gas-phase ligand-exchange pathway from Ir(acac)(CO)2 + SiH2I2 to IrI(CO)2 + SiH2IOC(CH3)(CHC(CH3)(O)), acac: acetylacetonate by ωB97X-D3(BJ) => reaction entropy change ΔS at 298 K and a pressure of 1 bar 31.6 J/(mol K), ZPE contribution to the enthalpy of reaction -0.1 kJ/mol
addition reaction MoO2Br2 + SiH2Cl2 → MoO(SiH2ClO)Br2Cl in the gas phase by ωB97X-D3(BJ) => reaction entropy change ΔS at 298 K and a pressure of 1 bar -168.2 J/(mol K), ZPE contribution to the enthalpy of reaction 3.9 kJ/mol